{"compound": "U(PO4)(OH)", "space_group": "Cmce", "method": "r2SCAN+U", "energy above the convex hull [meV per atom]": 0.0, "density ρ [g/cm^3]": 5.83}
{"compound": "Ca2CrVO6", "space_group": "P21/c", "method": "r2SCAN+U", "avg. Bader vol. (Ca) [Å3]": 11.0, "avg. Bader vol. (Cr) [Å3]": 7.3, "avg. Bader vol. (V) [Å3]": 6.1, "avg. Bader vol. (O) [Å3]": 11.8}